Simulation summary

crystal; symmetry; system; method; result
rhombohedral YGaO3; R-3c; lattice fixed to that of YAlO3; PBE; calculated lowest direct bandgap 4.932 eV
orthorhombic CsGaBrF2; Imm2; -; PBE; "density 3.499 g/cm^3; average nearest-neighbor distance 2.322 Å; cell parameter a 9.081 Å; unit-cell edge length b 9.153 Å; lattice constant c 7.321 Å; avg. NN distance at the Ga site (4 neighbors) 2.318 Å"